DFT (LDA) gives Be2TeSe (space group Cm) an energy of mixing ΔE_mix (reference states: BeSe and BeTe, both in space group F4̄3m) of 27.58 meV atom⁻¹.